hexagonal Hf (space group P6₃/mmc), slip by 1/3[1̄21̄0] on the (101̄0) plane, 3% compressive strain normal to the plane, including the work done against the constant normal stress
functional: r²SCAN
magnitude of the slip displacement vector: 3.198 angstrom